Calculated properties

At the transition-state theory on r2SCAN+rVV10 level, the reaction O-H* + AlMe2(OiPr) → O-AlMe(OiPr)* + CH4 (AlMe2(OiPr) = isopropoxodimethylaluminium) at a full inhibitor layer of (dimethylamino)trimethylsilane (bound by SiMe3(NMe2) + H* → SiC3H9* + C2H7N; 2.8 per nm²), less one molecule per cell, on OH-terminated amorphous SiO₂ (4.1 OH nm⁻²) (1.45 nm² periodic slab, gas held at 10 Pa) (remark: not checked against measurements; an unconfirmed saddle; one patch of a glass that a learned potential made; the separated products may be too high; the slab has a lower form; with estimated vibrations) shows a log10 of net reaction events per site per second at 150 °C, disregarding competing reactions of 2.8, a log10 of net reaction events per site per second at 250 °C, disregarding competing reactions of 1.7 and a log10 of net reaction events per site per second at 350 °C, disregarding competing reactions of 1.0.
According to optB88-vdW//rev-vdW-DF2, PF₃ adsorbed on Rh(211) (A = 1.07 nm²) (remark: a forced packing, past saturation) has an adsorption energy per adsorbate averaged over the adlayer, 7.5 per square nanometre, negative if bound of -1.10 eV.
At the r2SCAN+rVV10 level, an O atom (in C3H6O2; bonded to C, and to Si of the surface) of reacted EtCOOH (inserted into a surface Si-Si bond) on silicon (100) surface (2×1) whose dimers each carry one hydrogen atom and one OH group, with all the groups on the same side of the row (coverage 0.85 × 10¹⁴ cm⁻²) (remark: other products may be lower) shows a d(O–C) of 1.39 Å, a bond length between adsorbate O and surface Si of 1.66 Å and a height relative to the topmost heavy atom of the surface before adsorption of -0.4 Å.
According to r2SCAN+rVV10, a free-standing (100) slab of antipolar orthorhombic (Pbca) Hf₀.₅Zr₀.₅O₂ with 6 cation layers (+1.5% equibiaxial strain, adsorbate-free, plane-by-plane Hf/Zr alternation, hkl relative to a 10.0 × 5.2 × 5.1 Å cell) (remark: not checked against measurements) has an effective coordination number in cation layer 1 from the surface, averaged over both faces of 5.3, an effective coordination number in cation layer 2 from the surface, averaged over both faces of 6.8 and an effective coordination number in cation layer 3 from the surface, averaged over both faces of 6.9.